First-principles data

| formula | space group | method | result |
|---|---|---|---|
| tetragonal MgIn₂S₄ | P-42m | PET-MAD-S 1.6 (machine-learned potential) | G_Hill 18.71 GPa; E_Hill 48.39 GPa; elastic modulus C11 54.07 GPa; elastic modulus C12 37.79 GPa; elastic modulus C13 29.66 GPa; elastic modulus C33 50.41 GPa |
| orthorhombic FeI₄ | Cmmm | HSE06 | magnetic moment per atom 0.00 μ_B/atom |